{"formula": "near-interface regular Hf–O bond, a-HfO₂ on a-InGa₃Zn₂O₈", "case": "1.6 Å into the amorphous HfO2 from interface 2, total charge 0, reaction: Hf-O + HF → Hf-F + H-O", "xc": "RPBE", "remark": "one path at one site in one model; not checked against measurements", "final-state energy relative to the isolated neutral site and gas-phase HF [eV]": 0.49}
{"formula": "H_i defect in amorphous In-Zn oxide, cation ratio In:Zn = 1:3", "case": "independent structural model 2 with 153 atoms", "xc": "r²SCAN + transition-state theory", "remark": "a learned potential made the glass; the activation energy is too high, to judge by measurements", "activation energy for defect diffusion (charge +1, 100–400 °C) [eV]": 1.48, "log10 of the frequency factor D0 for diffusion in cm²/s, charge +1, 100–400 °C": -0.4}
{"formula": "HfSiO4", "sg": "I41/amd", "case": "vacancy of O next to a vacancy of Si, charge -2, atom: Hf with 8 O at 1.99 to 2.69 Å, 2.6 Å from the defect", "xc": "r²SCAN ΔSCF", "remark": "such values missed their lab check, which had only other elements; the frozen core may make Hf's shifts 10 to 20% too large", "Hf 4f core-level binding energy shift from the defect-free crystal [eV]": -1.57, "initial-state Hf 4f binding-energy shift with respect to the pristine crystal [eV]": -1.59, "core-hole screening component of the hafnium 4f XPS chemical shift vs. the defect-free crystal [eV]": 0.02}
{"formula": "H solute at the CSL-matched Mo(110)‖Ti(0001) interface", "case": "one impurity atom per 1.05 nm², near-coincidence match of 15:14 surface cells, in-plane rotation 0.4°, misfit accommodated by straining the titanium 1.4% and -0.6%", "xc": "DFT-r2SCAN", "remark": "this method missed its lab check; an idealized interface, with no sites tried inside the Ti; the partner has distorted; the host has moments that may be an artifact", "Δ(2γ_int) per solute atom in the Rice-Wang model, solute on the Mo fracture surface (negative = embrittling) [eV]": -0.03, "change in the Griffith work of interfacial separation due to the solute (solute on the Mo fracture surface) [J m⁻²]": 0.00}
{"formula": "a-InGaZnO₄ with 6.9 OH/nm²", "case": "etch step HBr(g) → Br (held as an anion, near the surface but with no covalent bond to it) + H (on 1 O) (HBr splitting its H-Br bond, starting over Ga and O), surface area of 1.16 nm² per cell", "xc": "rev-vdW-DF2//r²SCAN+rVV10", "remark": "not checked against measurements; one patch of a glass that a learned potential made; the surface is metastable, as it has a lower form", "energy change from the separated reactants to the product [eV]": -1.13}
{"formula": "a-TiO₂ (4.1 OH/nm²)", "case": "reaction O-H* + Ti(NMe2)4 → O-Ti(NMe2)3* + HNMe2 (Ti(NMe2)4 = tetrakis(dimethylamido)titanium) at a full inhibitor layer of butanethiol (bound by BuSH + OH* → C4H9S* + H2O; 2.7 per nm²), 1.46 nm² surface unit cell, gas-phase pressure of 10 Pa", "xc": "transition-state theory on rev-vdW-DF2//r²SCAN+rVV10", "remark": "not checked against measurements; a lower path may exist; a surface atom is drawn up, over an unknown barrier; from a constrained structure, not a true saddle; one patch of a glass that a learned potential made; the separated products may be too high; the top may be a constrained point on the way into the layer; with estimated vibrations", "log10 of the net rate per site in s⁻¹ at 150 °C, ignoring competing reactions": -4.2, "log10 of the net rate per site in s⁻¹ at 250 °C, ignoring competing reactions": -4.8, "log10 of the net rate per site in s⁻¹ at 350 °C, ignoring competing reactions": -5.2}
{"formula": "Ru(0001)-(2×2) with 0.25 ML of O in hcp sites", "case": "C atom (bonded to O and Ru, and to 3 Ru of the surface; one of 2 alike) of intact adsorbed RuCpEt(CO)2, adsorption density 0.99 nm⁻²", "xc": "r²SCAN ΔSCF on r²SCAN+rVV10 geometries", "remark": "not checked against measurements; at best metastable, as a reacted form is lower", "core-level C 1s binding-energy shift (relative to C bonded to O and Ru in gaseous RuCpEt(CO)2, after adding the adsorbate-free surface's work function) [eV]": -2.01, "initial-state part of the C 1s shift (relative to C bonded to O and Ru in gaseous RuCpEt(CO)2, after adding the adsorbate-free surface's work function) [eV]": 1.17, "final-state (screening) part of the C 1s shift (relative to C bonded to O and Ru in gaseous RuCpEt(CO)2, after adding the adsorbate-free surface's work function) [eV]": -3.18}
{"formula": "Ge(100)-(2×1):H, one H per surface dimer atom", "case": "reaction Ge-H* + WF6 → Ge-WF5* + HF (ligand exchange on a hydrogen-ended surface), A = 1.28 nm² per surface cell", "xc": "transition-state theory on rev-vdW-DF2//r²SCAN+rVV10", "remark": "not checked against measurements", "log10(k/s⁻¹) from the adsorbed state at 300 °C": -1.5, "log10(k/s⁻¹) from the adsorbed state at 400 °C": 0.5}
{"formula": "diamond cubic Si", "sg": "Fd-3m", "case": "Sn on Si's site next to a vacancy of Si, charge -1, spin 1/2, about C2h symmetry, nucleus: Si with 4 Si at 2.36 to 2.38 Å, 6.69 Å from the atom with the most spin, mean of 2 alike", "xc": "DD-PBE0 on HSE06 geometries", "remark": "sensitive to the k-mesh; the isotropic part lacks core polarization", "²⁹Si Fermi contact term [MHz]": 3.41, "silicon-29 dipolar hyperfine coupling constant (A∥ − A_iso)/2 [MHz]": 0.40}
{"formula": "vacuum-separated ZrO₂ (011) slab containing 8 cation layers and constructed from the monoclinic structure (space group P21/c)", "case": "2 × (O → 2 F) per face per cell, cell area 38 Å²", "xc": "r²SCAN+rVV10", "remark": "not checked against measurements", "interlayer relaxation between cation layers 1 and 2 relative to the bulk (numbered from the surface, averaged over both faces) [%]": 2.8, "interlayer relaxation between cation layers 2 and 3 relative to the bulk (numbered from the surface, averaged over both faces) [%]": -1.1, "interlayer relaxation between cation layers 3 and 4 relative to the bulk (numbered from the surface, averaged over both faces) [%]": 2.1, "interlayer relaxation between cation layers 4 and 5 relative to the bulk (numbered from the surface, averaged over both faces) [%]": -0.5}
{"formula": "gas-phase reaction ZrBr4 → ZrBr3 + Br", "xc": "a collision-limit estimate on r²SCAN-D4//PBE0-D3(BJ)", "remark": "not checked against measurements", "upper-bound log10 k(p→∞) at 200 °C, with k in s⁻¹": -28.1, "upper-bound log10 k(p→∞) at 300 °C, with k in s⁻¹": -20.1, "upper-bound log10 k(p→∞) at 400 °C, with k in s⁻¹": -14.5}
{"formula": "vacuum-separated Hf₀.₅Zr₀.₅O₂ (1̄01) slab containing 8 cation layers and constructed from the monoclinic structure (space group P21/c)", "case": "2×1 slab model, Hf and Zr on alternating atomic planes, nothing adsorbed", "xc": "r²SCAN+rVV10", "remark": "not checked against measurements", "surface energy γ (mean of both faces) [J m⁻²]": 1.73, "ΔE vs. bulk monoclinic (P21/c) [meV per cation]": 471.8, "vacuum-level difference ΔE_vac between the two sides (absolute value) [eV]": 0.00}
{"formula": "wet-etch step in which HCl in water breaks the Ga-N bond of the GaN cluster model GaCl₂(H₂O)-NH₂", "case": "microsolvated by 3 additional H2O, c(preassociated etchant) = 1 mol/L, entering ligand first adds to the metal center", "xc": "ωB97M-V/SMD//B3LYP-D4", "remark": "this method missed its lab check; the change with temperature is unreliable; the metal has fewer neighbors than in many solids, so may react far more easily than its film; the metal may hold too few waters; ωB97M-V's barriers on metals are below measured ones", "Gibbs energy of activation at 80 °C taken as the largest increase from the reactants or any preceding minimum [kJ mol⁻¹]": 50.1, "log10 of the Eyring rate constant per bond (s⁻¹) at 80 °C and 1 M preassociated etchant": 5.5}
{"formula": "reaction Sb(OH)(g) + e⁻ → Sb⁻(g) + OH(g)", "xc": "r²SCAN-D4//ωB97X-D3(BJ)", "remark": "not checked against measurements", "thermochemical reaction threshold ΔE(0 K) [eV]": 1.96}
{"formula": "amorphous In-Ga-Zn oxide (In:Ga:Zn = 2:2:1)", "case": "O atom (bonded to 1 Ga and 2 Zn at 1.82 to 1.94 Å), defect-free, quenched sample 8", "xc": "HSE06 on r²SCAN geometries", "remark": "such values missed their lab check; a learned potential made the glass", "¹⁷O C_Q [MHz]": 4.86}
{"formula": "isolated cobalt adatom on the (100) surface of copper subjected to 3% tensile biaxial strain", "xc": "r²SCAN+rVV10", "shortest adatom–Cu bond length at the global-minimum site [angstrom]": 2.39, "perpendicular height over the clean surface's highest atom, in the most favorable site [angstrom]": 1.48, "atoms-in-molecules (AIM) charge at the lowest-energy site [e]": 0.14, "Hirshfeld spin moment (absolute value) of the adsorbed atom at its global-minimum adsorption site [Bohr magnetons]": 2.10}
{"formula": "InP (F-43m) with 6.25% of the P atoms replaced by S (1.2×10²¹ cm⁻³)", "case": "non-SOC calculation, ordered array of charge-neutral dopants, undoped r2SCAN+rVV10 cell parameters", "xc": "HSE06 on r²SCAN geometries", "remark": "not checked against measurements", "scattering potential of the dopant for conduction electrons (product of cell volume and r.m.s. matrix element, wave vector change 1.07 Å⁻¹, 0.81 eV from the band edge) [eV Å³]": 62}
{"formula": "WF₆ on fluorinated monoclinic HfO₂(1̄11) with 18.3 F/nm²", "case": "non-dissociative adsorption, θ = 0.76 nm⁻²", "xc": "RPA+rSE@PBEsol//r²SCAN+rVV10", "remark": "not checked against measurements; the surface is metastable, as it has a lower form; a bond of the surface opens", "adsorbate binding energy Eb (more negative = stronger binding) [eV]": -0.49}
{"formula": "amorphous mixed oxide of indium, gallium and zinc in the atomic proportions 1:3:2", "case": "O atom (neighbours Ga at 1.83 Å (which has 4 O), Zn at 1.92 Å (4 O), Zn at 1.92 Å (4 O); 3.5 Å from the defect) at an O vacancy (charge 0; the missing O was bonded to 2 In and 1 Ga; nearest metals Ga at 1.6 Å, In at 1.7 Å, In at 2.2 Å, Zn at 2.7 Å and Ga at 2.7 Å)", "xc": "r²SCAN with half a core hole", "remark": "such values missed their lab check; a learned potential made the glass", "O K-edge absorption onset shift relative to the same atom without the defect [eV]": 0.05, "O K-edge XAS spectral centroid relative to that of the same atom in the absence of the defect [eV]": 0.46}
{"formula": "ferromagnetic Co(0001) with one Co atom at a depth of 1.9 Å replaced by Sn", "xc": "rev-vdW-DF2", "height of Sn relative to the top atomic plane of the clean surface [angstrom]": -1.90, "distance of Sn from the ideal lattice position [angstrom]": 0.05, "d_min(Sn–Co) [angstrom]": 2.55, "net Bader charge of Sn [e]": 0.42, "change in the slab's magnetic moment [μB]": -3.4, "maximum host-atom displacement Δr_max [angstrom]": 0.21}
{"formula": "bare (100) face of TiN", "case": "reaction HfCp2Cl2 → C10H9Cl2Hf* + H* (by C-H scission, with the H going to the surface's N; HfCp2Cl2 = dichlorobis(cyclopentadienyl)hafnium), 1.16 nm² surface unit cell, gas-phase pressure of 10 Pa", "xc": "transition-state theory on r²SCAN+rVV10", "remark": "this method missed its lab check on sticking probabilities; with estimated vibrations", "log10 A (s⁻¹), reaction from the adsorbed state, 250 °C": 12.3, "common logarithm of the forward reaction rate coefficient (per second, from the adsorbed state) at 250 °C": 4.7}
{"formula": "reaction [Ti(OH)₄(H₂O)₂] + HF ⇌ [TiF(OH)₃(H₂O)₂] + H₂O in aqueous solution", "xc": "r²SCAN-D4/SMD//B3LYP-D4 with 12 explicit outer waters", "remark": "not checked against measurements, and ωB97M-V/SMD's mean absolute error on binding constants is 1.8 log units", "log10 equilibrium constant (25 °C)": 6.6}
{"formula": "InAs (F-43m) with 6.25% of the In atoms replaced by Zn (1.1×10²¹ cm⁻³)", "case": "non-SOC calculation, ordered array of charge-neutral dopants, undoped r2SCAN+rVV10 cell parameters", "xc": "LAK on r²SCAN geometries", "remark": "not checked against measurements", "rigid-band EV − EF of the undoped host at the same hole density [eV]": 0.273, "g(EF) of the undoped host in the rigid-band model at equal hole concentration [per eV per cm³]": 6.5e+21}
{"formula": "oxidative addition Rh(acac)(g) + H₂(g) → RhH₂(acac)(g)", "case": "acac: acetylacetonate", "xc": "PBE0-D3(BJ)//ωB97X-D3(BJ)", "remark": "the same calculation in ωB97M-V missed its lab check on activation energies; a ground state's spin is unsure; a lower saddle may exist", "enthalpy of the singlet transition state for step 2 of 2 relative to the separated reactants at 298 K [kJ mol⁻¹]": -66.1}